First-principles data

When PtTi [C2/m] is calculated with HISS, the density of electronic states g(E) within roughly 0.4 eV on either side of the Fermi level is 0.702 states/eV per atom.
We ran DFT (r2SCAN) on Fe4ZnGa [No. 12] (UUD spin structure) and found that its density of electronic states g(E) within roughly 0.4 eV on either side of the Fermi level is 0.644 states/eV per atom, its spin polarisation near the Fermi level is 6.78 %, its largest on-site spin moment is 2.608 Bohr magnetons and its energy difference E − E(ferromagnetic start) is 189.4 meV per Fe atom.
When GeS2 (germanium disulfide) [No. 205] is calculated with rev-vdW-DF2, the density of electronic states g(E) within roughly 0.4 eV on either side of the Fermi level is 0.451 states/eV per atom and the structural energy difference relative to the P3121 form is 256.6 meV per atom.
When Zr3SnSe6Te2 [P1] is calculated with r2SCAN+D3(BJ), the density of electronic states g(E) within roughly 0.4 eV on either side of the Fermi level is 0.197 states/eV per atom.